First-principles data

A neutral Pt-on-Sc antisite in Sc2Pt3CuSi4 (P-4m2) (40-atom cell) was studied in r2SCAN, where its electronic DOS in a window of about ±0.4 eV centered on the Fermi energy equals 0.373 states/eV per atom.

Within r2SCAN-L, C1 Si3 Sn1 (Cm) is found to have an electronic DOS in a window of about ±0.4 eV centered on the Fermi energy of 0.260 states/eV per atom.

Within LDA, substitutional Ge on the Al site in Al4 Ir1 Si2 Y1 (P4/mmm) (site fraction 1/16) is found to have an electronic DOS in a window of about ±0.4 eV centered on the Fermi energy of 0.312 states/eV per atom.

Within HSE06, neutral Hf on the Mg site in Hf1 Mg1 Pt1 Zn1 (F-43m) (32 atoms per supercell) is found to have an electronic DOS in a window of about ±0.4 eV centered on the Fermi energy of 0.271 states/eV per atom.

Within PBEsol, substitutional Mo on the Hf site (site 1 of 3) in C4 Hf5 N1 (C2/m) (site fraction 1/15) is found to have an electronic DOS in a window of about ±0.4 eV centered on the Fermi energy of 0.212 states/eV per atom.

Within LDA, Ni1 Ta2 V3 (R-3m) is found to have an electronic DOS in a window of about ±0.4 eV centered on the Fermi energy of 1.136 states/eV per atom.

Within r2SCAN, Ca1 In3 Mg1 Sr3 (R3m) is found to have an electronic DOS in a window of about ±0.4 eV centered on the Fermi energy of 0.548 states/eV per atom, a polycrystalline shear modulus in the Voigt-Reuss-Hill approximation of 18.82 GPa, a modulus of elasticity (Hill average) of 46.58 GPa, an alloy formation enthalpy from the R-3m parent compounds Sr4MgIn3 and Ca4MgIn3 of 12.25 meV/atom, a Hill-averaged Poisson ratio of 0.237 and a polycrystalline longitudinal elastic wave velocity v_l of 3.578 km s⁻¹.

Substitutional In on the Ir site in L12 VIr3 (site fraction 1/24) was studied in r2SCAN, where its electronic DOS in a window of about ±0.4 eV centered on the Fermi energy equals 0.640 states/eV per atom.

Ir7 Ni1 (Fm-3m) was studied in PBEsol, where its electronic DOS in a window of about ±0.4 eV centered on the Fermi energy equals 1.121 states/eV per atom, its spin polarisation in the vicinity of the Fermi level equals 0.37 % and its highest spin magnetic moment among all atomic sites equals 0.887 μ_B.

Within r2SCAN+SOC, neutral Ag on the Al site (next to 3 Ag and 9 Al) in Ag3 Al5 (P2/m) (32 atoms per supercell) is found to have an electronic DOS in a window of about ±0.4 eV centered on the Fermi energy of 0.295 states/eV per atom.

Se2 Ta1 (C2/m) was studied in BEEF-vdW, where its electronic DOS in a window of about ±0.4 eV centered on the Fermi energy equals 0.435 states/eV per atom.

Within PBEsol, substitutional Ni on the Au site in Au1 Hf1 In1 (P-6m2) (site fraction 1/12) is found to have an electronic DOS in a window of about ±0.4 eV centered on the Fermi energy of 0.520 states/eV per atom.

Ti3S4Te2 (C2/m) was studied in optB88-vdW, where its electronic DOS in a window of about ±0.4 eV centered on the Fermi energy equals 0.406 states/eV per atom.

Substitutional Ge on the Al site (site 1 of 2) in Al3 Pd4 Ti1 (R-3m) (site fraction 1/12) was studied in PBEsol, where its electronic DOS in a window of about ±0.4 eV centered on the Fermi energy equals 0.544 states/eV per atom.

Pb substituting for Ga in Au3Ag3Ga (P63/m) (1 in 4) was studied in WC, where its electronic DOS in a window of about ±0.4 eV centered on the Fermi energy equals 0.293 states/eV per atom.

Substitutional Y on the W site in D019 WCo3 (P63/mmc) (site fraction 1/6) was studied in PBEsol, where its electronic DOS in a window of about ±0.4 eV centered on the Fermi energy equals 0.967 states/eV per atom and its highest spin magnetic moment among all atomic sites equals 0.000 μ_B.